Computed values

When interstitial Si in Nb₅N₆ (P6₃/mcm, No. 193) is calculated with r2SCAN, the binding energy E_b of one inserted Si atom is -1.08 eV, the relaxation volume of one Si interstitial is 1.9 Å^3 and the change in total magnetization of the cell upon insertion of one Si atom is 0.00 μ_B.